Simulation summary

compound & space group & system & observed & method & result \\
\hline
greenockite (CdS) & - & -2% uniaxial strain parallel to [0001] & unstrained CdS (P63mc): electronic permittivity = 5.26; unstrained CdS (hexagonal, 6mm, P63mc): refractive index = 2.48 (at 630 nm, uniaxial) & r²SCAN+D3(BJ)-ATM & lowest optical phonon at the zone centre (negative if imaginary) 40.67 cm⁻¹; mean electronic relative permittivity 5.391; long-wavelength refractive index (mean over directions) 2.322 \\
Mo$_2$Ru$_3$Ni & P$\bar{6}$m2, hexagonal & sheared by +2.25% between the [11$\bar{2}$0] and [1$\bar{1}$00] axes & - & DFT (PBEsol) & lowest optical phonon at the zone centre (negative if imaginary) 67.49 cm⁻¹ \\
GeSe$_2$ & P6$_3$mc, hexagonal & - & - & r²SCAN+rVV10 & lowest optical phonon at the zone centre (negative if imaginary) 24.04 cm⁻¹ \\
rock-salt TiC & Fm-3m & +1.5% uniaxial strain along [001], other dimensions held & unstrained TiC (Fm-3m): resistivity = 70 μΩ cm (ceramic, 293 K); unstrained TiC (face centered cubic, Fm-3m): resistivity = 60 μΩ cm (293 K) & DFT (PBEsol) & lowest optical phonon at the zone centre (negative if imaginary) 502.7 cm⁻¹; resistivity from phonons at 300 K (in the basal plane) 13.04 μΩ cm; resistivity from phonons at 300 K (along c) 13.83 μΩ cm; electron-phonon coupling constant λ 0.205; electrons' mean free path at 300 K 20.25 nm \\